With PBE+U, we obtain for SnLa2TiO6 (space group R-3) (remark: doubtful) a mean electron mass of 2.77 electron masses.
Calculations on Os6Al2C (space group P4/mmm) with MACE-MPA-0 (machine-learned potential) yield an energy of formation of 0.26 eV per atom.